crystal & space group & functional & result \\
\hline
NaTlFe2I8 & C2/m & r²SCAN+U+rVV10 & average QTAIM atomic volume of Na 10.0 Å^3; average QTAIM atomic volume of Tl 34.4 Å^3; average QTAIM atomic volume of Fe 14.3 Å^3; average QTAIM atomic volume of I 51.5 Å^3 \\
YTiRh2 & P4/mmm & r2SCAN & average QTAIM atomic volume of Y 14.7 Å^3; average QTAIM atomic volume of Ti 9.5 Å^3; average QTAIM atomic volume of Rh 22.4 Å^3 \\
MgSc6Te8 & Fm-3m & r²SCAN+rVV10 & average QTAIM atomic volume of Mg 6.5 Å^3; average QTAIM atomic volume of Sc 12.3 Å^3; average QTAIM atomic volume of Te 39.9 Å^3 \\
ordered Mg0.5Hg0.5Se & Pmn21 & r²SCAN+rVV10 & average QTAIM atomic volume of Mg 6.8 Å^3; average QTAIM atomic volume of Hg 27.0 Å^3; average QTAIM atomic volume of Se 38.0 Å^3 \\
LaAg6Zn2 & P4/mmm & r2SCAN & average QTAIM atomic volume of La 23.6 Å^3; average QTAIM atomic volume of Ag 19.1 Å^3; average QTAIM atomic volume of Zn 17.4 Å^3 \\
AgW3O9F & Cc & r2SCAN & average QTAIM atomic volume of Ag 18.0 Å^3; average QTAIM atomic volume of W 8.9 Å^3; average QTAIM atomic volume of O 14.2 Å^3; average QTAIM atomic volume of F 15.2 Å^3 \\
RbCoRhCl6 & C2 & r²SCAN+U+rVV10 & average QTAIM atomic volume of Rb 28.3 Å^3; average QTAIM atomic volume of Co 10.5 Å^3; average QTAIM atomic volume of Rh 13.2 Å^3; average QTAIM atomic volume of Cl 28.4 Å^3 \\
GaCrSnO6 & P42nm & r²SCAN+U & average QTAIM atomic volume of Ga 7.0 Å^3; average QTAIM atomic volume of Cr 6.4 Å^3; average QTAIM atomic volume of Sn 9.7 Å^3; average QTAIM atomic volume of O 11.8 Å^3 \\
Y4Ga2Ge5 & P2/m & r2SCAN & average QTAIM atomic volume of Y 16.4 Å^3; average QTAIM atomic volume of Ga 21.4 Å^3; average QTAIM atomic volume of Ge 25.0 Å^3 \\
NiTiS2 & Pnma & r2SCAN & average QTAIM atomic volume of Ni 11.2 Å^3; average QTAIM atomic volume of Ti 9.2 Å^3; average QTAIM atomic volume of S 20.4 Å^3 \\
Mg2BiN & R-3m & r2SCAN & average QTAIM atomic volume of Mg 5.8 Å^3; average QTAIM atomic volume of Bi 37.0 Å^3; average QTAIM atomic volume of N 21.7 Å^3 \\
C14H8N6O2 & P21/c & r²SCAN+rVV10 & average QTAIM atomic volume of C 9.0 Å^3; average QTAIM atomic volume of H 6.0 Å^3; average QTAIM atomic volume of O 13.2 Å^3; average QTAIM atomic volume of N 15.0 Å^3 \\
TiTaTe4 & P2/m & r²SCAN+rVV10 & average QTAIM atomic volume of Ti 10.9 Å^3; average QTAIM atomic volume of Ta 15.7 Å^3; average QTAIM atomic volume of Te 35.4 Å^3 \\
CrPt9Sb2 & P4/mmm & r2SCAN & average QTAIM atomic volume of Cr 9.9 Å^3; average QTAIM atomic volume of Pt 17.0 Å^3; average QTAIM atomic volume of Sb 14.9 Å^3 \\
Zr6Zn23 & Fm-3m & r2SCAN & average QTAIM atomic volume of Zr 17.1 Å^3; average QTAIM atomic volume of Zn 15.1 Å^3 \\
Cs2Ag2NpSe4 & C2/m & r²SCAN+rVV10 & average QTAIM atomic volume of Cs 36.7 Å^3; average QTAIM atomic volume of Ag 20.3 Å^3; average QTAIM atomic volume of Np 20.5 Å^3; average QTAIM atomic volume of Se 32.7 Å^3 \\
MgCrSi2O6 & C2/c & r²SCAN+U & average QTAIM atomic volume of Mg 4.6 Å^3; average QTAIM atomic volume of Cr 11.4 Å^3; average QTAIM atomic volume of Si 2.8 Å^3; average QTAIM atomic volume of O 14.6 Å^3 \\
Sr2MnWO6 & P21/c & r²SCAN+U & average QTAIM atomic volume of Sr 16.0 Å^3; average QTAIM atomic volume of Mn 9.4 Å^3; average QTAIM atomic volume of W 8.4 Å^3; average QTAIM atomic volume of O 13.3 Å^3 \\
Ce3As2N2 & C2/m & r2SCAN & average QTAIM atomic volume of Ce 18.8 Å^3; average QTAIM atomic volume of As 30.9 Å^3; average QTAIM atomic volume of N 13.8 Å^3 \\
Na3CmF8 & I4/mmm & r2SCAN & average QTAIM atomic volume of Na 7.9 Å^3; Bader basin volume averaged over Cm sites 13.8 Å^3; average QTAIM atomic volume of F 14.6 Å^3 \\
DyPS4 & I41/acd & r2SCAN & average QTAIM atomic volume of Dy 16.1 Å^3; average QTAIM atomic volume of P 9.8 Å^3; average QTAIM atomic volume of S 27.7 Å^3 \\
GaGeF5 & Immm & r2SCAN & average QTAIM atomic volume of Ga 6.4 Å^3; average QTAIM atomic volume of Ge 14.8 Å^3; average QTAIM atomic volume of F 15.5 Å^3 \\
YW3B4 & Pmm2 & r2SCAN & average QTAIM atomic volume of Y 13.8 Å^3; average QTAIM atomic volume of W 14.7 Å^3; average QTAIM atomic volume of B 9.0 Å^3 \\
C16H14CdO7 & P-1 & r²SCAN+rVV10 & average QTAIM atomic volume of Cd 14.3 Å^3; average QTAIM atomic volume of H 5.2 Å^3; average QTAIM atomic volume of C 9.4 Å^3; average QTAIM atomic volume of O 14.6 Å^3 \\